DFT results

[SCAN+rVV10] RbKI2O6 (Pm), neutral H interstitial, 30-atom cell: total magnetic moment per cell = 1 μB, highest spin moment of any atom = 0.368 μB
[r²SCAN+rVV10] inverse Heusler Fe₂CoGe, Mo-for-Ge substitution, site fraction 1/8 (remark: doubtful): total magnetic moment per cell = 46.64 μB
[rVV10] ordered MoS₁.₅Se₀.₅ (R3m, no. 160), P-for-Se substitution (site 1 of 2), site fraction 1/6 (remark: doubtful: it relaxed to a cell whose proportions differ from the given one's by over 8%): total magnetic moment per cell = 0.243 μB, highest spin moment of any atom = 0.050 μB
[MS2] α-vanadium pentoxide (Pmmn, no. 59), Ga-for-vanadium substitution, site fraction 1/8: total magnetic moment per cell = 2 μB, highest spin moment of any atom = 1.301 μB